Computed values

optB88-vdW//rev-vdW-DF2 gives the ligand dissociation step Ru(acac)(CO)(ad) → acac(ad) + Ru(CO)(ad) on the (10$\bar{1}$5) facet of Ru (acac: acetylacetonate) (remark: this method puts whole depositions too far uphill) a reaction energy E$_{rxn}$, non-interacting separate adsorbates of -0.14 eV.
HSE06-D3(BJ)//r²SCAN+rVV10 gives the reaction Ge (adatom) + Al (top layer) → Ge (top layer) + Al (adatom) (an adatom's exchange into the top layer) on clean (10$\bar{1}$0)-oriented AlN surface (surface supercell of 1.23 nm²) (remark: not checked against measurements) a reaction energy of 1.22 eV.
rev-vdW-DF2//r²SCAN+rVV10 predicts that the reaction SiH3* + H* → SiH2* + H2(g) (elimination from an adsorbed fragment; the group's H leaves with the other site's H) at two bonded surface atoms (Si-SiH3 and Si-H) on otherwise H-covered Si(110) (1.25 nm² cell) (remark: not checked against measurements) has a ΔE$_{rxn}$ (separated products, best site found) of 1.56 eV.
rev-vdW-DF2 predicts that the MoSi$_2$(112) surface reaction CO$_2$* → CO* + O* (tetragonal structure, Si-terminated slab, 12.1 at./nm² of preadsorbed O) (A = 1.24 nm²) (remark: not checked against measurements; the surface itself rearranges; the layer rearranges into a higher form than its reference, and a lower one may exist; the layer has a lower arrangement that the search missed; may include a further rebuilding of the surface) has a reaction energy E$_{rxn}$, non-interacting separate adsorbates of -0.46 eV.
RPBE//rev-vdW-DF2 predicts that dissociation of adsorbed Si$_2$H$_6$ into 2 adsorbed SiH$_3$ on Mo(110) at a F precoverage of 7.1 nm⁻² (A = 1.12 nm²) (remark: not checked against measurements; the layer rearranges into a higher form than its reference, and a lower one may exist; an adsorbate has partly split; an adsorbed state may be short-lived; it may split as it lands) has a reaction energy E$_{rxn}$, non-interacting separate adsorbates of -0.56 eV.
rev-vdW-DF2//r²SCAN+rVV10 gives the reaction MoCl5 → MoCl4* + Cl* at a full inhibitor layer of trimethoxy(propyl)silane (bound by Si(nPr)(OMe)3 → SiC5H13O2* + CH3O*; 1.3 per nm²) on pristine C54-TiSi$_2$(001) (supercell area of 1.57 nm²) (remark: not checked against measurements; other bonds change too; the inhibitors move aside, over an unknown barrier; the slab has a lower form) an energy change of reaction from isolated reactants to adsorbed products of -5.28 eV.
r²SCAN+rVV10//rev-vdW-DF2 gives the reaction CO* → C* + O* on Ir(111) precovered with 3.9 CH per nm² (1.03 nm² cell) (remark: not checked against measurements) a reaction energy E$_{rxn}$, non-interacting separate adsorbates of 1.63 eV.
RPBE//rev-vdW-DF2 predicts that MoO$_2$(NH)Cl* dissociation to MoO$_2$NCl* and H* on the Mo/N termination of β-Mo$_2$N(001) (remark: this method puts whole depositions too far uphill; the program warned about an electronic state) has a reaction energy E$_{rxn}$, non-interacting separate adsorbates of 0.36 eV.
rev-vdW-DF2 gives CH$_2$NC_ad → CHNC_ad + H_ad on IrSi (011) (Si-terminated, axes b < a < c) (remark: not checked against measurements) a reaction energy E$_{rxn}$, non-interacting separate adsorbates of 0.56 eV.
RPBE//r²SCAN+rVV10 gives the reaction Sb (adatom) + Si (top layer) → Sb (top layer) + Si (adatom) (an adatom's exchange into the top layer) on bare Si(001)-2×1 surface (surface supercell of 2.36 nm²) (remark: not checked against measurements; a bare dimer is flat rather than buckled in some state; other bonds change too) a reaction energy of 0.27 eV.
HSE06-D3(BJ)//r²SCAN+rVV10 predicts that the reaction CH3* + H* → CH4(g) (recombinative desorption) at the two atoms of one dimer (Ge-CH3 and Ge-H) on (001)-(2×1) surface of Si, clean away from the reaction site (surface supercell of 2.36 nm²) (remark: not checked against measurements; other bonds change too; the surface rearranged as it relaxed) has a reaction energy to the separated products of 0.98 eV, a reaction energy, final state = products on the surface before desorption of 0.74 eV and a desorption energy of the volatile product of 0.24 eV.
optB88-vdW//rev-vdW-DF2 gives the elementary step Ti(NH$_3$)Br$_2$* → TiBr$_2$* + NH$_3$* on TiN(100) with mixed N/Ti termination (remark: this method puts whole depositions too far uphill) a reaction energy E$_{rxn}$, non-interacting separate adsorbates of 0.03 eV.